DFT results

According to r2SCAN, RuMoZr₄C₂N₂ (#51) has an E_form of -1.2 eV/atom.
According to r²SCAN+rVV10, ilmenite-type SnTiO₃ (#148) has an E_form of -2.6 eV/atom.
According to r2SCAN, Zr₃ScN₅ (#8) has an E_form of -1.9 eV/atom.
According to r2SCAN, Ti₃Mg₂N₂ (#166) has an E_form of -1.1 eV/atom.
According to r2SCAN, RbCs₂TeF (#74) has an E_form of -1.9 eV/atom.
According to r²SCAN+U, TiMnO₄ (#65) has an E_form of -2.6 eV/atom.
At the PBEsol level, Al₂Ga₂Cu₆HfGe₂ (#71) shows an E_form of -0.2 eV/atom.
According to HSEsol, Th₃Sc₂N₆ (#167) has an E_form of -1.9 eV/atom.
According to r2SCAN, Mo6Cd7C4O4 (P-3m1) has an E_form of -0.7 eV/atom.
At the r²SCAN+rVV10 level, Pt7Te13 (P3) shows an E_form of -0.4 eV/atom.
At the r²SCAN+rVV10 level, Hg7In2Se8S2 (P-4) shows an E_form of -0.3 eV/atom.
According to r2SCAN, LiBa3TeF5 (P4/nmm) has an E_form of -3.5 eV/atom.